Q: What does DFT (PBEsol) give for rhombohedral MgAlInSiO6 (R3, #146)?
A: The E_form is -2.58 eV/atom.

Q: What does PET-OMat-S (machine-learned potential) give for cubic NaCaTlGe (F-43m, #216)?
A: The E_form is -0.27 eV/atom.

Task: estimate the PET-OMat-S (machine-learned potential) result for SnGe3 (I-42d).
Answer: E_form 0.03 eV/atom

Q: What does PET-OMat-S (machine-learned potential) give for rhombohedral Al7P2As3N2 (R3m, #160)?
A: The E_form is -0.49 eV/atom.

Q: What does PET-OMat-S (machine-learned potential) give for orthorhombic La4PdPtN4 (Cmmm, #65)?
A: The E_form is -1.29 eV/atom.

Task: estimate the SevenNet-0 (machine-learned potential) result for ZnRhF6 (P3).
Answer: E_form -1.71 eV/atom

Q: What does vdW-DF3-opt2 give for orthorhombic Ca2Pt2Zn (Immm, #71)?
A: The E_form is -0.90 eV/atom.

Q: What does TPSS give for monoclinic Mg2SnCdSe4 (C2/m, #12) (remark: doubtful: it includes the strain energy of another functional's geometry)?
A: The E_form is -0.91 eV/atom.

Q: What does PET-MAD-S 1.6 (machine-learned potential) give for Nb4Ru5Ag (C2/m)?
A: The E_form is -0.15 eV/atom.

Q: What does DFT (r2SCAN) give for In4SnC2S (P-6m2)?
A: The E_form is 0.44 eV/atom.

Q: What does MACE-MPA-0 (machine-learned potential) give for rhombohedral Pb5Cd2Se2Te5 (R3m, #160)?
A: The E_form is -0.43 eV/atom.

Q: What does RPA@r2SCAN give for rhombohedral CdSiF6 (R-3, #148)?
A: The E_form is -2.98 eV/atom.

Q: What does RPA@PBEsol give for tetragonal Ni5Cu (P4/mmm, #123) (remark: doubtful: it includes the strain energy of another functional's geometry)?
A: The E_form is -0.02 eV/atom.

Q: What does DFT (PBEsol) give for orthorhombic RuFeNi4 (Pmmm, #47)?
A: The E_form is 0.02 eV/atom.

Task: estimate the DFT (LDA) result for In4BiSe3 (I4/mmm) (remark: doubtful: it includes the strain energy of another functional's geometry).
Answer: E_form -0.34 eV/atom

Task: estimate the r2SCAN+rVV10 result for orthorhombic Tl2FeFCl3 (Immm, #71) (remark: not the ground state; doubtful: it includes the strain energy of another functional's geometry).
Answer: E_form -1.45 eV/atom

Q: What does DFT (r2SCAN) give for tetragonal TaCr4Al3 (P4/mmm, #123)?
A: The E_form is -0.10 eV/atom.

Task: estimate the GAM result for monoclinic Mo4SnSTe9 (Cm, #8) (remark: doubtful: it includes the strain energy of another functional's geometry).
Answer: E_form 0.06 eV/atom

Q: What does PBEsol+D3 give for orthorhombic Li2HgSiS2Se2 (Ama2, #40) (remark: doubtful: it includes the strain energy of another functional's geometry)?
A: The E_form is -0.86 eV/atom.

Task: estimate the hybrid DFT (HSE06) result for rhombohedral HfTiFe3As2 (R3m, #160).
Answer: E_form -0.14 eV/atom

Task: estimate the DFT (r2SCAN) result for rhombohedral Pb3HgTe4 (R-3m, #166).
Answer: E_form -0.37 eV/atom

Q: What does MACE-MPA-0 (machine-learned potential) give for hexagonal MnCoGe (P6_3/mmc, #194)?
A: The E_form is -0.22 eV/atom.

Task: estimate the vdW-DF-cx result for hexagonal Ca3Ta2O3Te4 (P6_3, #173) (remark: doubtful: it includes the strain energy of another functional's geometry).
Answer: E_form -1.77 eV/atom

Task: estimate the rev-vdW-DF2 result for NICl6 (P-421m).
Answer: E_form -0.01 eV/atom